| formula | system | functional | remark | overall barrier (largest rise from any state to a later one, desorption included) [eV] |
|---|---|---|---|---|
| β-Si3N4(0001) with 6.0 NH2 and 6.0 NH per nm² | reaction N-H* + Cu(hfac)2 → N-Cu(hfac)* + Hhfac (first ligand exchange), 1.50 nm² cell | rev-vdW-DF2//r2SCAN+rVV10 | r2SCAN+rVV10 missed its lab check on barriers; the path ends above the lowest product, and the step's own rise may be far lower | 1.51 |